Simulation summary

* platinum (space group Fm-3m, #225), freestanding 3.05 nm (110) film, conduction along [001] at 300 K, 22 atomic planes thick: PBEsol (remark: not checked against measurements) G_ball/W 68.1 G₀/nm, specific ballistic conductance G_b/A 1.73 ×10¹⁵ S/m², ratio of ballistic conductance per cross-sectional area to that of the bulk 0.792, ratio of electrical conductivity to that of the bulk for a common constant relaxation time 0.608
* nickel monoaluminide (space group Pm-3m, #221), freestanding 1.21 nm (110) film, conduction along [001] at 300 K, 6 atomic planes thick: PBEsol on rescaled r2SCAN geometries (remark: not checked against measurements) width-normalised ballistic conductance for a chemical potential shift of -0.2 eV 15.6 G₀/nm, width-normalised ballistic conductance for a chemical potential shift of -0.1 eV 16.5 G₀/nm, width-normalised ballistic conductance for a chemical potential shift of +0.1 eV 14.9 G₀/nm, width-normalised ballistic conductance for a chemical potential shift of +0.2 eV 14.3 G₀/nm